Calculated properties

crystal & case & method & remark & result \\
\hline
amorphous phase of In-Ga-Zn-O with 1:1:4 cation stoichiometry & O atom (bonded to 1 In and 3 Zn at 1.95 to 2.12 Å), quenched, defect-free, sample ID 4 & r2SCAN with semicore states & such values missed their lab check; a learned potential made the glass & ¹⁷O quadrupolar coupling constant C_Q 1.25 MHz \\
amorphous phase of In-Ga-Zn-O with 5:1:6 cation stoichiometry & O atom (bonded to 2 In and 2 Zn; 2.74 Å from the defect) at interstitial H (charge -1; as H on metal; nearest metals In at 1.9 Å, In at 2.0 Å, In at 2.2 Å, Zn at 2.9 Å and In at 3.5 Å) & HSE06 on r2SCAN geometries & such values missed their lab check; a learned potential made the glass; usually not the lowest form at this charge; includes a lasting rearrangement of the glass & ¹⁷O quadrupolar coupling constant C_Q 1.43 MHz \\
amorphous phase of In-Ga-Zn-O with 10:1:1 cation stoichiometry & O atom (bonded to 2 In and 1 Ga; 2.13 Å from the defect) at interstitial H (charge +1; as a hydroxyl; nearest metals In at 2.5 Å, In at 2.6 Å, Zn at 2.8 Å, In at 3.1 Å and Ga at 3.3 Å) & r²SCAN & such values missed their lab check; a learned potential made the glass & ¹⁷O quadrupolar coupling constant C_Q 3.28 MHz; η$_Q$ 0.42 \\
a-Ga$_2$O$_3$ & O atom (bonded to 3 Ga; 2.72 Å from the defect) at an O vacancy holding two H (charge +2; as one H on metal and a hydroxyl; the missing O was bonded to 3 Ga; nearest metals Ga at 1.8 Å, Ga at 1.9 Å, Ga at 2.4 Å, Ga at 3.1 Å and Ga at 3.5 Å) & r²SCAN & such values missed their lab check; a learned potential made the glass & ¹⁷O quadrupolar coupling constant C_Q 4.79 MHz; η$_Q$ 0.51 \\
amorphous phase of In-Ga-Zn-O with 1:3:6 cation stoichiometry & O atom (of a hydroxyl; neighbours Zn at 1.92 Å (which has 4 O), Zn at 2.05 Å (3 O); H at 0.982 Å; 0.98 Å from the defect) at interstitial H (charge -1; as a hydroxyl; nearest metals Zn at 2.5 Å, Zn at 2.5 Å, Zn at 2.6 Å, Zn at 2.8 Å and Zn at 3.0 Å) & r²SCAN & such values missed their lab check; a learned potential made the glass; it may ionize in a larger cell; metals trap two of the electrons, and in HSE06 such forms are almost never as stable as charge +1 & ¹⁷O quadrupolar coupling constant C_Q -5.18 MHz; η$_Q$ 0.69 \\
a-InGaZnO$_4$ (cooling rate 3 K/ps) & O atom (bonded to 3 Ga; 2.90 Å from the defect) at an O vacancy holding one H (charge +1; as H on metal; the missing O was bonded to 1 In, 1 Ga and 2 Zn; nearest metals Zn at 1.8 Å, In at 2.2 Å, Zn at 2.3 Å, Zn at 3.0 Å and Ga at 3.1 Å) & r²SCAN & such values missed their lab check; a learned potential made the glass & ¹⁷O quadrupolar coupling constant C_Q 5.06 MHz; η$_Q$ 0.65 \\
amorphous In-Zn mixed oxide with a molar In-to-Zn ratio of 1:1 & O atom (bonded to 2 In and 1 Zn; to 3 In and 1 Zn without the defect; 2.09 Å from the defect) at an O vacancy (charge +2; the missing O was bonded to 3 In and 1 Zn; nearest metals In at 2.1 Å, Zn at 2.5 Å, In at 2.6 Å, In at 2.6 Å and In at 3.5 Å) & HSE06 on r2SCAN geometries & such values missed their lab check; a learned potential made the glass; includes a lasting rearrangement of the glass & ¹⁷O quadrupolar coupling constant C_Q 4.91 MHz \\
amorphous In-Zn mixed oxide with a molar In-to-Zn ratio of 1:5 & O atom (bonded to 1 In and 3 Zn at 1.90 to 2.12 Å), quenched, defect-free, sample ID 2 & HSE06 on r2SCAN geometries & such values missed their lab check; a learned potential made the glass; the sign means little, as η is near 1 & ¹⁷O quadrupolar coupling constant C_Q -2.59 MHz \\
amorphous In-Zn mixed oxide with a molar In-to-Zn ratio of 1:3 & O atom (bonded to 1 In and 2 Zn at 1.87 to 2.03 Å), quenched, defect-free, sample ID 3 & LAK on r2SCAN geometries & such values missed their lab check; a learned potential made the glass & ¹⁷O quadrupolar coupling constant C_Q 3.20 MHz \\
amorphous In-Ga-Zn oxide (In:Ga:Zn = 1:3:2) & O atom (bonded to 1 Ga and 2 Zn at 1.81 to 1.94 Å), defect-free, quenched sample 3 & HSE06 on r2SCAN geometries & such values missed their lab check; a learned potential made the glass & ¹⁷O quadrupolar coupling constant C_Q 5.19 MHz \\
amorphous phase of In-Ga-Zn-O with 1:2:1 cation stoichiometry & O atom (bonded to 2 In and 1 Ga; 3.90 Å from the defect) at interstitial H (charge -1; as a hydroxyl; nearest metals Ga at 2.3 Å, Zn at 2.3 Å, In at 2.6 Å, Ga at 2.8 Å and Ga at 3.0 Å) & HSE06 on r2SCAN geometries & such values missed their lab check; a learned potential made the glass; it may ionize in a larger cell; metals trap two of the electrons, and in HSE06 such forms are almost never as stable as charge +1 & ¹⁷O quadrupolar coupling constant C_Q 5.35 MHz \\
amorphous In-Zn mixed oxide with a molar In-to-Zn ratio of 2:1 & O atom (bonded to 4 In at 2.14 to 2.28 Å) (the highest in coupling of 3 such), quenched, defect-free, sample ID 1 & r2SCAN with semicore states & such values missed their lab check; a learned potential made the glass & ¹⁷O quadrupolar coupling constant C_Q 3.02 MHz \\